DFT results

| crystal | symmetry | system | theory | remark | surface energy γ [J/m²] |
|---|---|---|---|---|---|
| HfNb2Sb | Cmcm | (001) surface, 7.1 Å film | r²SCAN | - | 1.9 |
| (001) Ni₃Sn surface | Pmmn | t_film = 13.5 Å | MACE-MPA-0 (machine-learned potential) | - | 1.4 |
| Hf4C2AsS | P-6m2 | (11-20) surface, 8.4 Å film | BEEF-vdW | doubtful: it includes the strain energy of another functional's geometry | 2.3 |
| Mg2Pd3As2 | C2/m | (100) surface, 9.5 Å film | DFT-LDA | doubtful: it includes the strain energy of another functional's geometry | 0.9 |
| (001) Zr₂CoGe surface | P2₁/m | t_film = 13.7 Å | vdW-DF-cx | doubtful: it includes the strain energy of another functional's geometry | 2.1 |
| ZnTa2O6 | P42/mnm | (100) surface, 9.5 Å film | MACE-MPA-0 (machine-learned potential) | - | 0.8 |
| (010) Ga₂AlP₃ surface | Cc | t_film = 5.8 Å | DFT-LDA | doubtful: it includes the strain energy of another functional's geometry | 1.1 |
| (001) Ag₄Zn₂Ga₅ surface | C2/m | t_film = 18.9 Å | r²SCAN | - | 0.9 |